{"formula": "SnWO4", "sg": "C2/c", "xc": "r²SCAN", "CBM effective mass [m₀]": 1.27}
{"formula": "HgWO4", "sg": "C2/c", "xc": "r²SCAN", "CBM effective mass [m₀]": 0.80}
{"formula": "PtRhSI5", "sg": "No. 2", "xc": "r2SCAN+rVV10", "CBM effective mass [m₀]": 1.30}
{"formula": "α-hafnium nitride bromide", "xc": "r²SCAN", "CBM effective mass [m₀]": 0.53}
{"formula": "GaSiAsS", "sg": "P-6m2", "xc": "r2SCAN+rVV10", "CBM effective mass [m₀]": 0.45}
{"formula": "BiTaO4", "sg": "C2/c", "xc": "r²SCAN", "CBM effective mass [m₀]": 1.44}
{"formula": "YCd2SbO6", "sg": "No. 146", "xc": "r²SCAN", "CBM effective mass [m₀]": 0.31}
{"formula": "CdGaPS", "sg": "Cc", "xc": "r²SCAN", "CBM effective mass [m₀]": 0.14}
{"formula": "SrFeAsH", "sg": "No. 129", "xc": "r²SCAN", "CBM effective mass [m₀]": 0.63}
{"formula": "Ba2ThSnO6", "sg": "No. 148", "xc": "r²SCAN", "CBM effective mass [m₀]": 0.58}
{"formula": "thortveitite-type calcium pyroarsenate", "xc": "r²SCAN", "CBM effective mass [m₀]": 0.54}
{"formula": "ZnGaSe2", "sg": "No. 156", "xc": "r2SCAN+D4", "CBM effective mass [m₀]": 0.17}